DFT results

AlN(10-10), with one OH on each top Al and one H on each top N, recoil ejection of N from the surface, kick along the outward normal to the N atom, which has 4 N-Al bonds to the surface and lies 3.08 Å below the highest atom, 0.93 nm² cell at 0 K | PBEsol on r2SCAN geometries (remark: not checked against measurements) | frozen-atom removal energy (to take neutral N far away with every atom frozen) 11.78 eV